First-principles data

* Si(100)-(2×1) surface with one NH<sub>2</sub> and one H per dimer and all NH<sub>2</sub> groups aligned on one side of the row, methoxo(methyl)bis(methylcyclopentadienyl)hafnium adsorbed, 1.18 nm² supercell, gas pressure 10 Pa: transition-state theory on rev-vdW-DF2//r2SCAN+rVV10 (remark: not checked against measurements; crowded by its periodic images) log10 of the equilibrium fractional coverage by the intact molecule at 250 °C, ignoring reactions -9.2
* a-SiO<sub>2</sub> in the dried state (surface concentration of free OH: 1.4/nm²) with Si sites that are strained and exposed, reaction [C4H9S]* + Ru(EtCp)2 → EtCp* + [C4H9S]Ru(EtCp) (Ru(EtCp)2 = bis(ethylcyclopentadienyl)ruthenium) at a full inhibitor layer of butanethiol (bound by BuSH → C4H9S* + H*; 0.7 per nm²), 1.45 nm² surface unit cell: optB88-vdW//r2SCAN+rVV10 (remark: not checked against measurements; one patch of a glass that a learned potential made; the slab has a lower form) ΔE<sub>rxn</sub> (separated reactants → adsorbed products) 0.50 eV, ΔE<sub>rxn</sub> (separated reactants → separated products) 2.11 eV
* OH-terminated amorphous Al<sub>2</sub>O<sub>3</sub> (7.2 OH nm⁻²), reaction Mo(CO)6 → Mo(CO)5* + CO at a full inhibitor layer of octylphosphonic acid (bound by OctPO3H2 → OctPO3H2*; 4.5 per nm²), less one molecule per cell,, 1.11 nm² surface unit cell: HSE06-D3(BJ)//r2SCAN+rVV10 (remark: not checked against measurements; one patch of a glass that a learned potential made; the reference layer relaxed to a lower form; the slab has a lower form) ΔE<sub>rxn</sub> (separated reactants → adsorbed products) 1.34 eV
* amorphous Ta2O5 with 4.7 OH per nm², reaction C2H5O* + H2 → EtOH + H* at a full inhibitor layer of ethanol (bound by EtOH + OH* → C2H5O* + H2O; 4.7 per nm²), 1.27 nm² cell: optB88-vdW//r2SCAN+rVV10 (remark: r2SCAN+rVV10 missed its lab check on layers' densities and losses; one patch of a glass that a learned potential made; the slab has a lower form) ΔE<sub>rxn</sub> (separated reactants → adsorbed products) 1.19 eV, ΔE<sub>rxn</sub> (separated reactants → separated products) 1.99 eV, byproduct desorption energy, E<sub>des</sub> 0.81 eV
* bare (001) face of TiSi<sub>2</sub> in the C54 structure (Strukturbericht notation), reaction C4H10O3P* + H2O → BuPO3H2 + OH* at a full inhibitor layer of butylphosphonic acid (bound by BuPO3H2 → PC4H10O3* + H*; 3.8 per nm²), 1.57 nm² surface unit cell: RPBE//r2SCAN+rVV10 (remark: r2SCAN+rVV10 missed its lab check on layers' densities and losses; the saddle may be that of another motion; the slab has a lower form) saddle-point energy relative to the isolated reactants 0.85 eV
* clean (111) facet of Cu, reaction RuO4 → RuO3* + O* at a full inhibitor layer of 1-octanethiol (bound by OctSH → C8H17S* + ½ H2; 6.1 per nm²), less one molecule per cell,, 1.48 nm² surface unit cell: r2SCAN+rVV10 (remark: not checked against measurements; an unconfirmed saddle; its electronic state is in doubt) saddle-point energy relative to the isolated reactants -2.65 eV, E<sub>TS</sub> − E<sub>IS</sub>, with the adsorbed state as initial state (IS) 0.53 eV, inhibitor-induced shift in transition-state energy (inhibited minus uninhibited surface, each at its best site) 0.16 eV
* hydroxylated m-ZrO<sub>2</sub>(-111) surface (4.5 bridging OH/nm²), reaction O-[C5H13O2Si]* + MoCl5 → O-MoCl4* + [C5H13O2Si]Cl* at a full inhibitor layer of trimethoxy(propyl)silane (bound by Si(nPr)(OMe)3 + H* → SiC5H13O2* + CH4O; 2.3 per nm²), less one molecule per cell,, 1.33 nm² surface unit cell: HSE06-D3(BJ)//r2SCAN+rVV10 (remark: not checked against measurements; an unconfirmed saddle; other bonds change too) saddle-point energy relative to the isolated reactants -1.03 eV, E<sub>TS</sub> − E<sub>IS</sub>, with the adsorbed state as initial state (IS) 0.86 eV
* OH-terminated amorphous HfO<sub>2</sub> (6.7 OH nm⁻²), inhibitor layer of benzoic acid (bound by PhCOOH + OH* → C7H5O2* + H2O), 1.19 nm² surface unit cell: HSE06-D3(BJ)//r2SCAN+rVV10 (remark: r2SCAN+rVV10 missed its lab check on layers' densities and losses; one patch of a glass that a learned potential made) saturation coverage, until sites run out or further molecules gain over 1.0 eV less than the first 5.0 molecules per nm²
* clean (0001) facet of Ru, reaction C11H19O2* + H2 → Hthd + H* at a full inhibitor layer of 2,2,6,6-tetramethyl-3,5-heptanedione (enol) (bound by Hthd → C11H19O2* + ½ H2; 1.9 per nm²), 1.57 nm² supercell, gas pressure 10 Pa: transition-state theory on optB88-vdW//r2SCAN+rVV10 (remark: r2SCAN+rVV10 missed its lab check on layers' densities and losses; a barrierless path may exist) Arrhenius parameter E<sub>a</sub> for the rate constant from the adsorbed state at 250 °C 0.58 eV, common logarithm of the forward reaction rate coefficient (per second, from the adsorbed state) at 250 °C 6.1, log10 of the rate constant of the reverse reaction in s⁻¹ at 250 °C 6.3, log10 of the reactive uptake coefficient at 250 °C -5.8
* amorphous MoO3 with 4.1 OH per nm² (a model of molybdenum's native oxide), carrying the product of MoOCl4 → MoOCl3* + Cl*, H2 adsorbed, 1.46 nm² supercell, gas pressure 10 Pa: transition-state theory on r2SCAN+rVV10 (remark: not checked against measurements; one patch of a glass that a learned potential made; the precursor's own reaction is doubtful) log10 of the equilibrium fractional coverage by the intact molecule at 250 °C, ignoring reactions -6.7
* bare TiN(100), bis(acetylacetonato)dioxomolybdenum adsorbed, 1.78 nm² cell, gas at 10 Pa: transition-state theory on r2SCAN+rVV10 (remark: not checked against measurements; crowded by its periodic images; the adsorbed molecule has a nearly broken bond) log10 of the equilibrium fractional coverage by the intact molecule at 250 °C, ignoring reactions 0.0
* clean (111) facet of Pt, reaction Ru(acac)2(CO)2 → C12H13O6Ru* + H* (by C-H scission; Ru(acac)2(CO)2 = bis(acetylacetonato)dicarbonylruthenium), 1.67 nm² supercell, gas pressure 10 Pa: transition-state theory on optB88-vdW//r2SCAN+rVV10 (remark: r2SCAN+rVV10 missed its lab check on sticking probabilities; the adsorbed molecule has a nearly broken bond) Arrhenius parameter E<sub>a</sub> for the rate constant from the adsorbed state at 250 °C 0.84 eV, common logarithm of the forward reaction rate coefficient (per second, from the adsorbed state) at 250 °C 4.6
* amorphous WO<sub>3</sub>, OH coverage 4.1 nm⁻² (native WOx model), reaction C2H5O* + H2O → EtOH + OH* at a full inhibitor layer of ethanol (bound by EtOH + OH* → C2H5O* + H2O; 3.4 per nm²), 1.46 nm² supercell, gas pressure 10 Pa: transition-state theory on HSE06-D3(BJ)//r2SCAN+rVV10 (remark: r2SCAN+rVV10 missed its lab check on layers' densities and losses; a lower path may exist; one patch of a glass that a learned potential made; the loss may only thin the layer) log10(net TOF / s⁻¹) at 150 °C, without competing reactions -11.8, log10(net TOF / s⁻¹) at 250 °C, without competing reactions -9.0, log10(net TOF / s⁻¹) at 350 °C, without competing reactions -7.0, log10(net TOF / s⁻¹) at 450 °C, without competing reactions -5.5
* clean (110) facet of W, reaction Mo(CO)6 → Mo(CO)5* + CO* at a full inhibitor layer of aniline (bound by aniline → C6H6N* + ½ H2; 2.7 per nm²), 1.48 nm² supercell, gas pressure 10 Pa: transition-state theory on optB88-vdW//r2SCAN+rVV10 (remark: not checked against measurements; from a constrained structure, not a true saddle; the top may be a constrained point on the way into the layer; with estimated vibrations) log10(net TOF / s⁻¹) at 150 °C, without competing reactions -0.9, log10(net TOF / s⁻¹) at 250 °C, without competing reactions -1.3, log10(net TOF / s⁻¹) at 350 °C, without competing reactions -1.5
* 4H-SiC(0001), with one OH on each top Si atom, reaction Ru(PhEt)(Et-chd) → Ru(PhEt)* + Et-chd (with further changes of bonds; Ru(PhEt)(Et-chd) = (1-ethyl-1,4-cyclohexadiene)(ethylbenzene)ruthenium), 0.98 nm² cell: rev-vdW-DF2//r2SCAN+rVV10 (remark: not checked against measurements; on the hexagonally stacked one of this polytype's two terraces; other bonds change too) ΔE<sub>rxn</sub> (separated reactants → separated products) 1.89 eV
* bare Mo(110), reaction MoF6 → MoF4* + F* + F* at a full inhibitor layer of butanethiol (bound by BuSH → C4H9S* + ½ H2; 5.9 per nm²), 1.54 nm² cell, gas at 10 Pa: transition-state theory on r2SCAN+rVV10 (remark: not checked against measurements; each molecule is taken to wait as the bound ion; from a constrained structure, not a true saddle; the adsorbed precursor is ionized, so this holds only at about one per cell; the inhibitors move aside, over an unknown barrier; the product can fall back, so it assumes a further step that takes 1 s; the top may be a constrained point on the way into the layer; with estimated vibrations) log10(net TOF / s⁻¹) at 250 °C, without competing reactions -0.8, log10(net TOF / s⁻¹) at 400 °C, without competing reactions 0.5, log10(net TOF / s⁻¹) at 550 °C, without competing reactions -1.6
* NH<sub>2</sub>/NH-terminated amorphous Si<sub>3</sub>N<sub>4</sub> (4.3 NH<sub>2</sub>/nm², 4.3 NH/nm²), tricarbonyl(trimethylenemethane)ruthenium adsorbed on a full inhibitor layer of phenol (bound by phenol → C6H5O* + H*; 1.7 per nm²), 1.16 nm² surface unit cell: r2SCAN+rVV10 (remark: not checked against measurements; one patch of a glass that a learned potential made; the slab has a lower form) non-dissociative adsorption energy (negative if bound) -0.76 eV
* amorphous RuO<sub>2</sub> film on Ru(0001) bearing 3.8 OH/nm² (model of the native oxide on Ru), reaction [C4H9S]* + Hf(NMe2)4 → NMe2* + [C4H9S]Hf(NMe2)3 (Hf(NMe2)4 = tetrakis(dimethylamido)hafnium) at a full inhibitor layer of butanethiol (bound by BuSH + OH* → C4H9S* + H2O; 3.8 per nm²), less one molecule per cell,, 1.57 nm² supercell, gas pressure 10 Pa: transition-state theory on rev-vdW-DF2//r2SCAN+rVV10 (remark: not checked against measurements; from a constrained structure, not a true saddle; its electronic state is in doubt; one patch of a glass that a learned potential made; the reference layer relaxed to a lower form; the separated products may be too high; the true top may be higher; with estimated vibrations) log10(net TOF / s⁻¹) at 150 °C, without competing reactions -8.2, log10(net TOF / s⁻¹) at 250 °C, without competing reactions -6.0, log10(net TOF / s⁻¹) at 350 °C, without competing reactions -4.6
* hydroxylated rutile SnO2(110), with 4.7 terminal OH and 4.7 bridging OH per nm², reaction O-H* + Ru(tmm)(CO)3 → O-Ru(CO)3(tmm·H)* (Ru(tmm)(CO)3 = tricarbonyl(trimethylenemethane)ruthenium), 1.29 nm² cell: rev-vdW-DF2//r2SCAN+rVV10 (remark: not checked against measurements; other bonds change too; sensitive to the slab's thickness) ΔE<sub>rxn</sub> (separated reactants → adsorbed products) -0.14 eV
* hydroxylated w-ZnO(0001) with 5.6 bridging OH nm⁻², MoCl5 adsorbed on a full inhibitor layer of aniline (bound by aniline + OH* → C6H6N* + H2O; 4.9 per nm²), less one molecule per cell,, 1.44 nm² surface unit cell: transition-state theory on rev-vdW-DF2//r2SCAN+rVV10 (remark: not checked against measurements; the adsorbed precursor is ionized, so this holds only at about one per cell; the polar slab has an unscreened field; with estimated vibrations) Arrhenius activation energy of molecular desorption at 400 °C 0.68 eV, log10 of the molecular desorption rate constant in s⁻¹ at 250 °C 9.9, log10 of the molecular desorption rate constant in s⁻¹ at 400 °C 11.4, log10 of the molecular desorption rate constant in s⁻¹ at 550 °C 12.4
* clean (0001) facet of Co, reaction CoCp2 → Co(C5H5)* + C5H5* (CoCp2 = bis(cyclopentadienyl)cobalt) at a full inhibitor layer of butanethiol (bound by BuSH → C4H9S* + ½ H2; 6.1 per nm²), 1.47 nm² supercell, gas pressure 10 Pa: transition-state theory on optB88-vdW//r2SCAN+rVV10 (remark: not checked against measurements; a surface atom is drawn up, over an unknown barrier; from a constrained structure, not a true saddle; its electronic state is in doubt; with estimated vibrations) common logarithm of the forward reaction rate coefficient (per second, from the adsorbed state) at 250 °C -32.6
* β-Mo<sub>2</sub>N-type W<sub>2</sub>N(001), tetragonal, bare, reaction Ru(tmm)(CO)3 → Ru(tmm)(CO)2* + CO* (Ru(tmm)(CO)3 = tricarbonyl(trimethylenemethane)ruthenium), 1.46 nm² supercell, gas pressure 10 Pa: transition-state theory on r2SCAN+rVV10 (remark: this method missed its lab check on sticking probabilities; an unconfirmed saddle; the adsorbed molecule has a nearly broken bond; the saddle may be that of another motion; the slab has a lower form; with estimated vibrations) log10 of the frequency factor for reaction of the adsorbed molecule in s⁻¹ at 250 °C 13.0, common logarithm of the forward reaction rate coefficient (per second, from the adsorbed state) at 250 °C 6.2
* Si0.5Ge0.5(100)-(2×1), with one H on each dimer atom, reaction Ru(dmbd)(CO)3 → Ru(dmbd)(CO)2* + CO (Ru(dmbd)(CO)3 = tricarbonyl(2,3-dimethylbutadiene)ruthenium), 1.22 nm² cell, gas at 10 Pa: transition-state theory on r2SCAN+rVV10 (remark: this method missed its lab check on sticking probabilities; one random arrangement of the alloy; with estimated vibrations) Arrhenius parameter E<sub>a</sub> for the rate constant from the adsorbed state at 250 °C 1.61 eV, log10 of the frequency factor for reaction of the adsorbed molecule in s⁻¹ at 250 °C 13.7, common logarithm of the forward reaction rate coefficient (per second, from the adsorbed state) at 250 °C -1.8, log10 of the rate constant of the reverse reaction in s⁻¹ at 250 °C 5.5, log10 of the reactive uptake coefficient at 250 °C -15.1
* Ge(100)-(2×1), with one H on each dimer atom, reaction Ge-H* + MoO2Cl2 → Ge-Cl* + MoHO2Cl, 1.28 nm² cell: optB88-vdW//r2SCAN+rVV10 (remark: r2SCAN+rVV10 missed its lab check on barriers) E<sub>TS</sub> − E<sub>IS</sub>, with the adsorbed state as initial state (IS) 0.78 eV, saddle-point energy relative to the isolated reactants 0.24 eV